Calculated properties

YAgSSe in Cmm2 by GGA-PBEsol (remark: doubtful) -> static dielectric constant κ 18.4
indium phosphide in P4$_2$/mnm by GGA-PBEsol (remark: doubtful) -> static dielectric constant κ 12.9; vs expt.: InP (cubic, F-43m): static permittivity = 12.35